{"formula": "Tl2SnCl2F2", "sg": "I4/mmm", "xc": "r²SCAN+rVV10", "energy of formation [eV/atom]": -1.65}
{"formula": "filled skutterudite Fe4NdP12", "xc": "r2SCAN", "remark": "metallic, and in good metals electrons carry most of the heat", "bulk over shear modulus": 1.28, "longitudinal sound speed [km/s]": 8.06, "transverse sound speed [km/s]": 4.99, "mean sound speed [km/s]": 5.50, "Debye temperature [K]": 681, "minimum lattice thermal conductivity [W/(m K)]": 1.7}
{"formula": "RuNiMgP2", "sg": "I-4m2", "xc": "r2SCAN", "electrons per atom (filled shells, Ni 3d)": 8.9, "band centre from the Fermi level (filled shells, Ni 3d) [eV]": -2.75, "electrons per atom (filled shells, Ru 4d)": 7.6, "band centre from the Fermi level (filled shells, Ru 4d) [eV]": -3.42, "electrons per atom (filled shells, P 3p)": 3.7, "band centre from the Fermi level (filled shells, P 3p) [eV]": -5.68}
{"formula": "collinsite (Ca2Mg(PO4)2·2H2O)", "xc": "r2SCAN", "bulk over shear modulus": 1.69, "longitudinal sound speed [km/s]": 7.29, "transverse sound speed [km/s]": 4.19, "mean sound speed [km/s]": 4.65, "Debye temperature [K]": 649, "minimum lattice thermal conductivity [W/(m K)]": 1.9}